Q: What does r2SCAN meta-GGA give for LiInSi2N4 (Pc)?
A: The volume per atom is 11 Å³ per atom.

Q: What does r2SCAN meta-GGA give for Y2BiSb (P4/mmm)?
A: The volume per atom is 31 Å³ per atom.

Q: What does r2SCAN meta-GGA give for Cu$_8$InKMg$_2$Se$_{12}$Si$_4$Te$_4$ (No. 6) (no spin)?
A: The volume per atom is 24 Å³ per atom.

Q: What does r²SCAN+rVV10 give for Rb4Sr2ZrNbO7N (Pc)?
A: The volume per atom is 17 Å³ per atom.